r2SCAN predicts that the (20-21) surface of LaPt5 (P6/mmm) has a surface energy σ of 1.7 J/m2. r2SCAN gives ZnIr₂Dy₂(101) surface (Immm) a surface energy σ of 1.5 J/m2. r2SCAN gives the (10-10) surface of Hf3ZrN4 (P63/mmc) a surface energy σ of 2.1 J/m2. r2SCAN gives the (230) surface of Mg3CdS4 (Pmn21) a surface energy σ of 0.6 J/m2. r2SCAN predicts that GaPt₂Ca₂(111̄) surface (C2/c) has a surface energy σ of 1.0 J/m2. r2SCAN+rVV10 predicts that AlAgSiSe₄(100) surface (I4̄) has a surface energy σ of 0.8 J/m2. PBEsol predicts that the (20-21) surface of WC-type ZrSe (P-6m2) has a surface energy σ of 1.6 J/m2. r2SCAN+rVV10 predicts that Cu₂AgAsTe₄(111) surface (I4̄2m) has a surface energy σ of 0.4 J/m2. r2SCAN predicts that V₅GeSi₂(100) surface (Fmmm) has a surface energy σ of 2.2 J/m2. r2SCAN+rVV10 predicts that SnAg₃Te₃(010) surface (P2₁/c) has a surface energy σ of 0.3 J/m2. r2SCAN gives the (100) surface of Ga15Mo8SbO48 (Fmm2) a surface energy σ of 0.7 J/m2. r2SCAN predicts that CdMg₂TeSe₂(310) surface (Cmc2₁) has a surface energy σ of 0.4 J/m2. r2SCAN predicts that rock salt cesium fluoride(100) surface (Fm3̄m) has a surface energy σ of 0.1 J/m2. r2SCAN+rVV10 gives BiSnNa₂(230) surface (Pbcm) a surface energy σ of 0.5 J/m2. r2SCAN predicts that PtV₂₀Si₄C₇(110) surface (Cmm2) has a surface energy σ of 2.6 J/m2. r2SCAN predicts that PdIr₂(0001) surface (P3̄m1) has a surface energy σ of 1.9 J/m2. r2SCAN predicts that CuNi₆Cr(111) surface (P4/mmm) has a surface energy σ of 2.4 J/m2. r2SCAN predicts that CuNdSrS₃(101) surface (Pnma) has a surface energy σ of 0.6 J/m2. r2SCAN gives the (10-17) surface of Ti5CN4 (R-3m) a surface energy σ of 1.9 J/m2. r2SCAN+rVV10 predicts that the (212) surface of FeAl3 (P42/mnm) (no spin) (remark: may be polar) has a surface energy σ of 2.1 J/m2. r2SCAN predicts that the (102) surface of Zn32O15Se16S (I-4) has a surface energy σ of 0.5 J/m2. r2SCAN predicts that Rb₄Cs₂O(103) surface (I4/mmm) (remark: perhaps lowered by a distortion) has a surface energy σ of 0.1 J/m2. r2SCAN predicts that AuCu3-type Pd₃Y(111) surface has a surface energy σ of 1.5 J/m2. r2SCAN predicts that Nb₂RaO₆(001) surface (P2₁/c) (alternative termination) has a surface energy σ of 1.2 J/m2.